Calculated properties

the reaction MoO2* → MoO* + O* on Mo(110) precovered with 10.7 O per nm², 1.12 nm² cell; rev-vdW-DF2 (remark: this method missed its lab check on clean surfaces' barriers; the layer has a lower arrangement that the search missed; the barrier may be too high, as the path starts above the reactants' lowest state; the saddle has no imaginary mode on a rigid slab; the layer rearranges into a higher form than its reference, and a lower one may exist; the barrier may be too low, as DFT didn't follow the whole path; the clean surface's value is doubtful); ΔETS relative to the clean surface (gas-phase reference for both) 2.83 eV
the reaction SiHBr* → SiBr* + H* on Si-terminated NbSi2(10-12); optB88-vdW//rev-vdW-DF2 (remark: not checked against measurements); reaction energy at infinite separation of the adsorbed species -0.45 eV
rutile TiO₂ codoped with 1 Al_Ti and 1 F_O per 8 f.u., lowest arrangement found, (110) film at 0% biaxial strain, space group Cm, the ideal rutile cell's axes a ≤ b; r2SCAN+rVV10 (remark: not checked against measurements; undoped rutile TiO2 comes out much too soft; includes local shifts around the defects); average a-axis polar displacement of titanium atoms 0.013 Å; polar displacement parallel to b averaged over titanium sites 0.013 Å; mean polar off-centring of titanium along the c axis 0.052 Å
crystalline silicon (Fd-3m) doped to 1.5×10²¹ cm⁻³ with substitutional arsenic (3.12 atomic percent), periodic array of neutral dopants, at the undoped r2SCAN lattice, no spin-orbit coupling; TASK on r2SCAN geometries (remark: not checked against measurements); zone-folding-corrected Fermi velocity ratio vF(doped)/vF(undoped band) 0.99; unfolded-band spectral weight at kF 89 %; As contribution to the band at the Fermi level 6.8 %; projected weight of the undoped band on the atom to be replaced, at the Fermi surface 3.1 %
Si0.5Ge0.5(100)-(2×1), with one H on each dimer atom versus amorphous SiO2 with 4.1 OH per nm², initial uptake of tricarbonyl(trimethylenemethane)ruthenium after the inhibitor (dimethylamino)trimethylsilane (100 Pa; a layer with a one-molecule gap in each cell wherever it stays), precursor at 10 Pa; transition-state theory on optB88-vdW//r2SCAN+rVV10 (no better than guessing on published processes) (remark: r2SCAN+rVV10 missed its lab check on sticking probabilities; first steps on ideal surfaces, not a film's selectivity; one patch of a glass that a learned potential made; the reference surface relaxed to a lower form; the slab has a lower form; this approach missed its lab check on selectivity; uptake on H-terminated SiGe is rough; uptake on SiO2 is rough); log10 of the uptake rate on H-terminated SiGe over that on SiO2 (150 °C) -0.2
hydroxylated monoclinic ZrO2(-111), with 4.5 bridging OH per nm², O atom (in C7H12NOZr; bonded to H and Zr, and to Zr of the surface) of the adsorbed product of the step O-Zr(C5H5)(NMe2)2* + H2O → O-Zr(C5H5)(NMe2)(OH)* + HNMe2 (earlier: ZrCp(NMe2)3 binds at O-H and loses NMe2 as HNMe2), coverage 0.75 per nm²; HSE06 ΔSCF on r2SCAN+rVV10 geometries (remark: its lab check passed, but had no case like this; the product may have lower forms); O 1s XPS binding energy referred to the vacuum level of the surface before adsorption and calibrated to a single measured peak 536.67 eV; ΔEB(O 1s) relative to the substrate line 2.03 eV
CuAl₂ (space group I4/mcm), Ta_Al, rich limits set by the pure elements or spontaneous vacancies, ignoring other compounds; RPBE on r2SCAN geometries (remark: not checked against measurements); defect formation energy of dissolved Ta, Cu-rich chemical potentials, bulk Ta reference 0.29 eV; defect formation energy of dissolved Ta, Al-rich chemical potentials, bulk Ta reference 0.52 eV
TiN (space group Fm-3m), in shear on (110) along [1-10], other stresses relaxed; DFT-r2SCAN; minimum phonon frequency over q-points commensurate with a small supercell at a shear strain of 10.5% (excluding acoustic modes at Γ, imaginary given as negative) 1.99 THz